DFT results

ωB97M-V/SMD//B3LYP-D4 run on aqueous cleavage of the In-O bond of In(OH)2(H2O)-OGa(OH)2(H2O) (a cluster model of an oxide of In, Ga, Zn or Sn, such as IGZO or ITO) by HCl, pathway with the new ligand coordinating to the metal first, 3 additional explicit waters, preformed etchant complex at 1 mol/L (remark: this method missed its lab check; the metal has fewer neighbors than in many solids, so may react far more easily than its film; the metal may hold too few waters; ωB97M-V's barriers on metals are below measured ones; forms with a further bridge, which can be much lower, were left out) finished: effective activation Gibbs energy at 25 °C (maximum rise above the lowest preceding minimum, reactants included) = 38.6 kJ/mol, log₁₀(k_TST/s⁻¹) per bond (25 °C, [preassociated etchant] = 1 M) = 6.0
LDA + Kubo-Greenwood on PBEsol geometries run on PtAl in P213, Pt randomly substituted for Al, concentration 12% on the aluminum sublattice, 6.2 per 100 sites overall, frozen ions, orientationally averaged (remark: not checked against measurements; the host has few or slow carriers, so it may be off severalfold; spin-orbit coupling, which is left out, would probably raise it) finished: residual resistivity ρ0 = 99.7 micro-ohm cm, specific residual resistivity of the defects ρ0/c = 16 μΩ cm per % of sites
r2SCAN run on Σ83 (735)[11-2] symmetric tilt grain boundary in diamond-cubic Ge (remark: not checked against measurements; may depend on the cell's size) finished: GBE (grain boundary energy) = 0.789 J/m^2, ΔV/A = 0.10 Å
r2SCAN run on amorphous In-Ga-Zn oxide (In:Ga:Zn = 1:1:2), O atom (bonded to 2 In and 2 Zn; 3.05 Å from the defect) at an O vacancy holding two H (charge +2; as one H on metal and a hydroxyl; the missing O was bonded to 2 In and 2 Zn; nearest metals Zn at 1.8 Å, In at 2.1 Å, In at 2.4 Å, Zn at 3.0 Å and Ga at 3.4 Å) (remark: such values missed their lab check; a learned potential made the glass) finished: C_Q(¹⁷O) = -2.34 MHz, quadrupole asymmetry parameter η = 0.55